DFT results

## freestanding (011)-oriented Hf0.5Zr0.5O2 thin film 8 cation layers thick, cut from the ferroelectric orthorhombic Pca2_1 phase, [001] polar axis, layer-by-layer Hf/Zr ordering, biaxial strain ε = -3%, adsorbate-free
r²SCAN+rVV10 results
remark: not checked against measurements; it may have no barrier to the lower form; only metastable
average metal–oxygen bond distance for O bonded to 2 cations at the positively poled surface: 2.01 Å
average Bader charge of O_2c on the P+ surface: -1.28 e
average metal–oxygen bond distance for O bonded to 3 cations at the positively poled surface: 2.16 Å
average Bader charge of O_3c on the P+ surface: -1.34 e